PBEsol run on Ta3N5, slab cut parallel to the (001) plane, t ≈ 10 Å, outermost Ta atoms replaced with Sb finished: E_vac − E_CBM = 4.5 eV
PBE run on InSb, slab cut parallel to the (110) plane, ca. 12 Å thick finished: E_vac − E_CBM = 3.9 eV
PBE+D3 run on trigonal ordered InP0.5Sb0.5 in P3m1, (11-20) facet, 4.4-Å-thick slab finished: E_vac − E_CBM = 3.6 eV
r2SCAN run on rhombohedral SbI3 in R-3, sheet, 2 layers finished: E_vac − E_CBM = 3.9 eV